DFT (PBEsol) gives ZrSnO4 (space group #109) an isotropic shear modulus μ (Hill approximation) of 88.29 GPa, an E_VRH of 230.8 GPa, a highest Γ-point phonon frequency of the simulation cell of 755.2 cm-1, a SnO2–ZrO2 mixing energy (P42/mnm endmembers as reference) of 36.59 meV atom⁻¹, a νH of 0.307 and a longitudinal wave velocity of the polycrystalline aggregate of 7.235 km s⁻¹.
DFT (PBEsol) gives Au2CuIn (space group #139) a stiffness matrix element C13 of 137.1 GPa, a stiffness matrix element C33 of 152.2 GPa, a stiffness matrix element C44 of 40.45 GPa, a Drude ħω_p (rms average over x, y and z) of 8.874 eV, an intraband plasma energy for polarisation parallel to the basal plane of 8.714 eV and a Drude plasma frequency for light polarized along c of 9.186 eV.